Te substituting for Bi (site 2 of 2) in LaY5Bi6 (C2/m) (1 in 18) was studied in r2SCAN+D3(BJ)-ATM, where its substitutional energy equals -1.2 eV.

Ag_Hg in Cd2Hg2SeTe3 (P-4m2, tetragonal) (1/8 substitution) was studied in PBEsol+D3(BJ) (remark: doubtful: it includes the strain energy of another functional's geometry), where its substitutional energy equals 0.8 eV.

Ga_Ge (site 7 of 7) in Ge7Si5C2 (R3m, rhombohedral) (1/21 substitution) was studied in PBEsol, where its substitutional energy equals 0.2 eV.

Se_P (site 3 of 3) in Al7N4P3 (Cm, monoclinic) (1/6 substitution) was studied in r2SCAN+D4, where its substitutional energy equals 0.5 eV.